Computed values

Co2 Fe2 O11 Sr4 (Pmm2) by DFT-r2SCAN -> formation energy -2.16 eV/atom
Na2Ag4S3 (C2/m) by DFT-HSE06 -> computed least direct gap 0.64 eV